SrMg$_4$(001) (space group I4/m) (10.6 Å thin film) was studied in HISS (remark: doubtful: it includes the strain energy of another functional's geometry), where its surface energy equals 0.58 J m⁻².